Calculated properties

According to vdW-DF2, tantalum tetrafluoride (TaF$_4$) (Fmmm) has an average volume per atom of 14 Å^3/atom.

At the r2SCAN level, CuAl3As2Se2 (P-4m2) shows an average volume per atom of 22 Å^3/atom.

According to r²SCAN+D3(BJ), LuFBr$_2$ (Immm) has a maximum zone-centre vibrational frequency of the computational cell of 523.0 cm^-1.

At the HSE06 level, Cu2GeTe3 (Imm2) shows a calculated E$_g$ of 0.0 eV.

According to HSE06, Rb3CuI2 (Immm) (+0.5% biaxial strain in the (001) plane) (remark: without LO-TO splitting) has an ω$_{max}$(Γ) of 71 cm^-1.

At the PBEsol level, HfNiP (P-6m2) (+2.4% biaxial strain in the (0001) plane) shows a softest optical mode frequency at q = 0 (negative if unstable) of 132.1 cm^-1.

According to HSE06, Cu2AgZn (Pm) has a formation energy per atom of 0.0 eV per atom.

According to HSE06, Ru$_2$IrNi$_2$Al$_5$ (P4mm) (-1.5% uniaxial strain along [100]) has an electronic density of states near the Fermi level (within about 0.2 eV) of 0.268 states/eV per atom.

At the PBEsol level, RhCuAl$_2$ (P4/mmm) shows a mass per unit volume of 7.008 g cm⁻³, a ⟨d$_{NN}$⟩ of 2.569 Å, a unit cell dimension a of 4.188 Å, a unit cell dimension c of 2.977 Å and a mean Cu-site bond distance (CN = 8) of 2.569 Å.

At the PET-OMat-S (machine-learned potential) level, Sn$_2$Cd$_3$SSe$_4$ (Imm2) (remark: without LO-TO splitting) shows an ω$_{max}$(Γ) of 274 cm^-1.

According to PET-OMAD-S (machine-learned potential), In3PAsSb (P3m1) has an average volume per atom of 29 Å^3/atom.

According to PBEsol, MgScIrCu (F-43m) has a formation energy per atom of -0.5 eV per atom.

At the r2SCAN level, In$_2$Al$_2$PSbAs$_2$ (Pm) shows a formation energy per atom of -0.4 eV per atom.

At the SOGGA level, InAl$_2$NAs$_2$ (Imm2) (-2.25% biaxial strain in the (100) plane) shows a strain energy per atom of 10.89 meV/atom and an average in-plane normal stress (+ tensile, − compressive) of -3.960 GPa.

At the HISS level, Mg$_2$TiNbO$_6$ (R3) (remark: doubtful) shows a calculated E$_g$ of 3.1 eV.

According to evGW0@r²SCAN, Al$_2$ZrO$_5$ (Cmcm) (+1% biaxial strain in the (001) plane) has a calculated E$_g$ of 7.3 eV.

According to LDA, CsRbMg$_2$As$_2$ (P4mm) has a formation energy per atom of -0.8 eV per atom.

At the SevenNet-l3i5 (machine-learned potential) level, YCoSi (P4/nmm) (remark: without LO-TO splitting) shows an ω$_{max}$(Γ) of 357 cm^-1.

At the AM05 level, Hf$_2$C (R$\bar{3}$m) shows a ρ$_{0λ}$ within the basal plane of 12.18 10⁻¹⁶ Ω m² and a (ρλ)_c of 16.56 10⁻¹⁶ Ω m².

According to r²SCAN+D3(BJ), SnZr2Se3S3 (P1) has a softest optical mode frequency at q = 0 (negative if unstable) of 48.81 cm^-1.

At the M06-SX level, IrPdO4 (Cmmm) (+1.5% biaxial strain in the (001) plane) shows a magnetic moment per atom of 0.2 μ_B/atom.

According to HSE03, V$_2$MoCr (Immm) has a calculated E$_g$ of 0.0 eV.

According to HSE06, WPd$_3$ (I4/mmm) (+1% uniaxial strain along [110]) has a calculated E$_g$ of 0.0 eV.

According to GFN1-xTB (tight binding), InGa$_2$Al$_3$As$_6$ (P3m1) (+4.5% biaxial strain in the (0001) plane, other dimensions held) has a softest optical mode frequency at q = 0 (negative if unstable) of 18.91 cm^-1.